DFT results

At the DFT (r2SCAN) level, Rh2Sb (Fm-3m, No. 225) shows a ΔH_f of -0.38 eV/atom.
At the PET-OMat-S (machine-learned potential) level, elemental gallium (Ga) (I-43d, No. 220) (-0.8% [111] uniaxial strain) shows a strain energy per atom of -3.950 meV/atom and a uniaxial stress (tension positive) of 0.851 GPa.
According to MACE-MPA-0 (machine-learned potential), rocksalt zinc monoxide (initialized in the C2/c phase) has a ΔH_f of -1.43 eV/atom. Experiment gives ZnO (hexagonal, P63mc) a formation enthalpy of -350.5 kJ/mol (298 K).
At the DFT (PBEsol) level, MoCoSi (Amm2, No. 38) shows a N(E) within ~0.4 eV of E_F of 0.675 states/eV per atom.